First-principles data

PBEsol on HSE06 bands+SOC gives trigonal KLiBe2P2 in No. 164 a spherically averaged electron mobility μ_n (300 K) of 37.81 cm2/V·s, a basal-plane electron mobility at 300 K of 43.63 cm2/V·s, an electron mobility μ_e in the c direction at 300 K of 26.18 cm2/V·s, a direction-averaged hole drift mobility at 300 K of 43.70 cm2/V·s, a mobility of holes parallel to the basal plane at T = 300 K of 64.21 cm2/V·s and a hole drift mobility μ_p (∥ c, T = 300 K) of 2.665 cm2/V·s.
r2SCAN meta-GGA predicts that tetragonal Sc2Te in No. 139 (+3% biaxial strain in the (001) plane) has an out-of-plane strain normal to (001) of -2.378 %.